Calculated properties

r2SCAN+rVV10 predicts that CaAg2SnBr6 in R-3 has an electron effective mass in the ab plane of 0.59 mₑ and an electron effective mass along [001] of 2.5 mₑ.

r2SCAN meta-GGA gives ZnNi2Sr2 in C2/c, no. 15 a spectral position of the reflectivity minimum of 450 nm and a R_min at the reflectivity dip of 47 %.

r2SCAN+rVV10 gives RhLa3NTe in P21/m, no. 11 a plasma frequency ωp of 2.15 eV, a root-mean-square Fermi velocity of 3.24 ×10⁵ m/s, a figure of merit ρ0λ of 37.5 ×10⁻¹⁶ Ω m², a smallest principal plasma frequency of 1.32 eV, a plasma frequency along the direction where it is highest of 2.66 eV and a product of bulk resistivity and mean free path (ρ0λ) along the optimal axis of 26.1 ×10⁻¹⁶ Ω m².

r2SCAN meta-GGA gives OsLaO5 in C2/c, no. 15 a volume per atom of 15.3 Å³ per atom.

r2SCAN+rVV10 predicts that PbNaRbCl6 in P312, no. 149 has a ΔEf of -1.51 eV per atom.

r2SCAN meta-GGA predicts that GaZnPt in Cm, no. 8 has an unscreened Drude ħω_p of 7.36 eV, a minimum Drude plasma frequency over polarization directions of 6.36 eV, a lowest bulk plasmon energy of 15.21 eV, a −ε1/ε2 at 633 nm of 1.6, a fraction of incident sunlight absorbed by an opaque specimen of 25 % and a fraction of daylight transmitted by a 10-nm-thick film of 37 %.

r2SCAN meta-GGA gives ZnNaPOS3 in P1, no. 1 an energy separation ΔE to the next valence band of 0.20 eV.

r2SCAN+U gives MnNa2P5O15 in P21/m, no. 11 a largest local spin moment inside an integration sphere of 3.37 Bohr magnetons and an energy of the lowest competing magnetic order relative to the lowest altermagnetic order of -2.9 meV per magnetic atom.